First-principles data

With HSE06+D3(BJ), we obtain for TeSe2 (C2/m) a V/N of 29.9 Å³/atom.

With hybrid DFT (HSE06), we obtain for TiNbPd2 (P4/mmm) a C13 of 144.7 GPa, a C33 of 294.9 GPa, a C44 of 90.60 GPa and a ν_VRH of 0.384.

Calculations on BiF4Fr2H2K (I4/mmm) with hybrid DFT (HSE06) yield a V/N of 23.0 Å³/atom.

With HISS, we obtain for Fe2LuSi2 (I4/mmm) (remark: without LO-TO splitting) a maximum zone-center phonon frequency (no LO-TO splitting) of 476 1/cm.

With G0W0+BSE, we obtain for ClLiO2 (Cmcm) (at 1 GPa) an electron–hole binding energy of the lowest direct excitonic state of 3.144 eV and a RI at 589 nm (incl. excitons) of 1.617.

Calculations on CdB2 (P6/mmm) with hybrid DFT (HSE06) yield a density of states within about 0.4 eV of the Fermi energy of 0.176 states/eV per atom.

Calculations on titanium difluoride (R3m) with PBEsol+DMFT yield a maximum PM-phase persistent d-shell moment of 0.000 Bohr magnetons and a highest instantaneous on-site magnetic moment of the d electrons of 1.418 Bohr magnetons.

Calculations on MgS2Te2Zn3 (C2) (+1.6% uniaxial strain along [100], other dimensions held) with GLLB-SC yield a computed VBM–CBM gap of 2.72 eV.

Calculations on ZrWGe (P-62m) with DFT (PBEsol) (remark: doubtful) yield a room-temperature resistivity of 170.6 uOhm cm.

Calculations on AgBaLi2Zn (I4mm) with DFT (r2SCAN) yield a density of states within about 0.2 eV of the Fermi energy of 0.510 states/eV per atom.

Calculations on ScRh3 (Pm-3m) with rVV10 (remark: without LO-TO splitting) yield a maximum zone-center phonon frequency (no LO-TO splitting) of 233 1/cm.

With DFT (r2SCAN), we obtain for In2Ga2AlAs5 (I-4m2) (-1.6% biaxial strain in the (001) plane) a strain energy of 4.216 meV/atom and a half-trace of the in-plane stress tensor (compression negative) of -1.726 GPa.

Calculations on In2S4Te (C2/m) (-1.5% biaxial strain in the (001) plane) with HSE06+D3 (remark: without LO-TO splitting) yield a maximum zone-center phonon frequency (no LO-TO splitting) of 362 1/cm.

With LAK, we obtain for SrCaPtCu (F-43m) a density of states within about 0.2 eV of the Fermi energy of 0.530 states/eV per atom and a mean carrier speed at the Fermi energy of 5.994 10⁵ m/s.

With DFT (r2SCAN), we obtain for Ba2GaNbO6 (Fm-3m) (+3% biaxial strain in the (111) plane) a V/N of 13.7 Å³/atom.

With DFT (PBEsol), we obtain for Ga2In2NSb3 (P3m1) (+1.2% shear strain between [11-20] and [0001]) a density of states within about 0.2 eV of the Fermi energy of 0.196 states/eV per atom, a strain energy of 0.242 meV/atom and a shear stress of 0.248 GPa.

Calculations on GeSn (Pmm2) with TASK yield a density of states within about 0.2 eV of the Fermi energy of 0.020 states/eV per atom.

With hybrid DFT (HSE06), we obtain for Mo2V (C2/m) a V/N of 14.5 Å³/atom.

With hybrid DFT (HSE06), we obtain for Ag2AuPd5 (P2/m) (remark: without LO-TO splitting) a maximum zone-center phonon frequency (no LO-TO splitting) of 201 1/cm.

With sX-LDA, we obtain for iridium triantimonide (Im-3) (-2.4% biaxial strain in the (111) plane) (remark: doubtful: the gap is so narrow that the bands may be crossed or inverted) a computed VBM–CBM gap of 0.03 eV.

Calculations on C2HfSiTa2 (I4mm) with vdW-DF3-opt2 yield a V/N of 14.5 Å³/atom.

With HLE17, we obtain for AlAsB3P3 (Pm) a harmonic mean of the directional hole effective masses of 0.401 m_e.

With DFT (PBEsol), we obtain for MoO5W (I4mm) a density of states within about 0.2 eV of the Fermi energy of 0.399 states/eV per atom, a modulus of rigidity (Hill average) of 51.18 GPa, a Young's modulus (Voigt–Reuss–Hill average) of 138.3 GPa, a C11 of 311.1 GPa, a C12 of 180.1 GPa and a C13 of 108.3 GPa.

Calculations on Ta3VW2 (P4/mmm) with hybrid DFT (HSE06) (remark: without LO-TO splitting) yield a maximum zone-center phonon frequency (no LO-TO splitting) of 229 1/cm.